Task: estimate the GGA-PBEsol result for Sc₆GaN₇ in #71.
Answer: volume 11.0 A^3/atom